Simulation summary

At the r²SCAN+rVV10 level, PtTeS (space group C2/m, #12) shows a plasma energy of 1.78 eV, an RMS Fermi velocity of 3.73 ×10⁵ m/s, a ρ·λ of 61.8 ×10⁻¹⁶ Ω m², a lowest plasma frequency ωp of 1.61 eV, a largest intraband plasma frequency of 1.94 eV and a resistivity × MFP along the best axis of 55.1 ×10⁻¹⁶ Ω m².

According to DFT-r2SCAN, LaGa2Al (space group Ama2, #40) has a plasma energy of 3.55 eV, an RMS Fermi velocity of 5.81 ×10⁵ m/s, a ρ·λ of 24.3 ×10⁻¹⁶ Ω m², a lowest plasma frequency ωp of 2.74 eV, a largest intraband plasma frequency of 4.76 eV and a resistivity × MFP along the best axis of 14.1 ×10⁻¹⁶ Ω m².

At the DFT-r2SCAN level, BaScF6 (space group R-3m) shows a plasma energy of 1.10 eV, an RMS Fermi velocity of 1.08 ×10⁵ m/s, a ρ·λ of 51.8 ×10⁻¹⁶ Ω m², a lowest plasma frequency ωp of 0.37 eV, a largest intraband plasma frequency of 1.32 eV and a resistivity × MFP along the best axis of 36.7 ×10⁻¹⁶ Ω m².

According to DFT-r2SCAN, Pd6Zn2Bi (space group C2/m, #12) has a plasma energy of 4.23 eV, an RMS Fermi velocity of 4.53 ×10⁵ m/s, a ρ·λ of 13.4 ×10⁻¹⁶ Ω m², a lowest plasma frequency ωp of 3.60 eV, a largest intraband plasma frequency of 4.86 eV and a resistivity × MFP along the best axis of 10.9 ×10⁻¹⁶ Ω m².